Calculated properties

* Ga₃HZr₅ (P6₃/mcm, #193): a learned potential, Reuss's bound at 300 K, on a structure that the potential relaxed and DFT didn't KR (300 K, MLIP) 113.4 GPa
* Ca₄NiO₆ (R3̄c, #167): a learned potential, Reuss's bound at 300 K, on a structure that the potential relaxed and DFT didn't KR (300 K, MLIP) 117 GPa
* Ga₃Pd₇ (C2/m, #12): a learned potential, Reuss's bound at 300 K, on a structure that the potential relaxed and DFT didn't KR (300 K, MLIP) 168.1 GPa
* Zr3Nb2Ge3B (P63/mcm): a learned potential, Reuss's bound at 300 K, on a structure that the potential relaxed and DFT didn't KR (300 K, MLIP) 163.4 GPa
* NiSi4P3 (Pmm2): a learned potential, Reuss's bound at 300 K, on a structure that the potential relaxed and DFT didn't KR (300 K, MLIP) 107.3 GPa
* Li4ZnP2 (Pmm2): a learned potential, Reuss's bound at 300 K, on a structure that the potential relaxed and DFT didn't KR (300 K, MLIP) 48.7 GPa
* MoPZr (P6̄2m, #189): PET-OMAD, Reuss's bound at 300 K (on a structure that the potential relaxed and DFT didn't) KR (300 K, MLIP) 187 GPa
* Mg₄P₆Rh₆Sc (Im3̄m, #229): a learned potential, Reuss's bound at 300 K, on a structure that the potential relaxed and DFT didn't KR (300 K, MLIP) 146.5 GPa
* O₂SZn (P1̄, #2): PET-MAD, Reuss's bound at 300 K (on a structure that the potential relaxed and DFT didn't) KR (300 K, MLIP) 37 GPa
* Ag₄Pd₄Sb₄Y₃ (P4̄3m, #215): a learned potential, Reuss's bound at 300 K, on a structure that the potential relaxed and DFT didn't KR (300 K, MLIP) 96.4 GPa
* Th2PtGe2 (P-3m1): PET-MAD, Reuss's bound at 300 K (on a structure that the potential relaxed and DFT didn't) KR (300 K, MLIP) 98 GPa
* Mg₂Si (Fm3̄m, #225): PET-OMAD, Reuss's bound at 300 K (on a structure that the potential relaxed and DFT didn't) KR (300 K, MLIP) 52 GPa [expt.: bulk modulus = 55 GPa]
* HIr₃Zr₅ (P6₃/mcm, #193): a learned potential, Reuss's bound at 300 K, on a structure that the potential relaxed and DFT didn't KR (300 K, MLIP) 171.3 GPa
* CuLi₂Mg₅ (P4/mmm, #123): a learned potential, Reuss's bound at 300 K, on a structure that the potential relaxed and DFT didn't KR (300 K, MLIP) 34.5 GPa
* B₆LuMn₂ (Immm, #71): a learned potential, Reuss's bound at 300 K, on a structure that the potential relaxed and DFT didn't KR (300 K, MLIP) 211.6 GPa
* Cd₁₂Hg₂La₂Zn₃ (R3̄m, #166): a learned potential, Reuss's bound at 300 K, on a structure that the potential relaxed and DFT didn't KR (300 K, MLIP) 65.8 GPa
* B₂GaMo₂ (Cmmm, #65): a learned potential, Reuss's bound at 300 K, on a structure that the potential relaxed and DFT didn't KR (300 K, MLIP) 230.4 GPa
* CPbTi₂ MAX phase: a learned potential, Reuss's bound at 300 K, on a structure that the potential relaxed and DFT didn't KR (300 K, MLIP) 126.9 GPa
* A15 SnZr₃: a learned potential, Reuss's bound at 300 K, on a structure that the potential relaxed and DFT didn't KR (300 K, MLIP) 107.1 GPa
* LaMgRh2 (Fm-3m): a learned potential, Reuss's bound at 300 K, on a structure that the potential relaxed and DFT didn't KR (300 K, MLIP) 99.5 GPa
* Cs₂Mo₃Sb₃ (P6̄m2, #187): a learned potential, Reuss's bound at 300 K, on a structure that the potential relaxed and DFT didn't KR (300 K, MLIP) 29 GPa
* AlCaNdO₄ (I4mm, #107): PET-OMat, Reuss's bound at 300 K (on a structure that the potential relaxed and DFT didn't) KR (300 K, MLIP) 152 GPa
* NiCoMn2O6 (R3): PET-OMat, Reuss's bound at 300 K (on a structure that the potential relaxed and DFT didn't) KR (300 K, MLIP) 157 GPa
* CaN₂Zr (R3̄m, #166): PET-OMAD, Reuss's bound at 300 K (on a structure that the potential relaxed and DFT didn't) KR (300 K, MLIP) 160 GPa